1. SnSiO4 (F-43m): DFT (r2SCAN) (remark: doubtful: it includes the strain energy of another functional's geometry) formation energy from the elements -2.11 eV atom⁻¹
2. K2NaBiF6 (P4/mmm), at a pressure of 1.5 GPa: PET-OMAD-S (machine-learned potential) mean atomic volume 17.9 Å^3/atom
3. Mn2Co4HgGe (R-3m): SevenNet-l3i5 (machine-learned potential) mean atomic volume 12.5 Å^3/atom
4. RhPt (R-3m), (0001) plane strained biaxially by -0.8%: PET-MAD-S 1.6 (machine-learned potential) strain energy Es 2.457 meV atom⁻¹, direction-averaged in-plane stress σip (positive for tension) -3.439 GPa
5. MgPtTiO4 (Imma): MACE-MPA-0 (machine-learned potential) (remark: without LO-TO splitting) highest optical phonon frequency at Γ 554 1/cm
6. Lu2TaNbO8 (C2): MACE-MPA-0 (machine-learned potential) isotropic shear modulus μ (Hill approximation) 70.40 GPa, Young's modulus (Voigt–Reuss–Hill average) 184.0 GPa, Poisson's ratio νH in the Hill approximation 0.307, polycrystalline longitudinal sound velocity 5.418 km/s, transverse elastic wave velocity in the polycrystal 2.858 km/s, Debye temperature ΘD from the average sound velocity 414.7 K
7. Ga4As3Sb (Amm2): DFT-PBEsol mean atomic volume 24.2 Å^3/atom
8. ScVAlAs (Pm): PET-OMat-S (machine-learned potential) B0 97 GPa
9. CoPt2NiAl4 (Pm): DFT (r2SCAN) calculated E_gap 0.00 eV
10. AuNiO2 (P-4m2): PET-OMat-S (machine-learned potential) softest optical mode frequency at q = 0 (negative if unstable) 27.92 1/cm
11. Ga4NP2As (Amm2), at a pressure of 8 GPa: PET-MAD-S 1.6 (machine-learned potential) mean atomic volume 17.1 Å^3/atom
12. Cd2SSe (P3m1), +1.5% axial strain along [0001] at fixed cross-section: PET-OMAD-S (machine-learned potential) (remark: without LO-TO splitting) highest optical phonon frequency at Γ 253 1/cm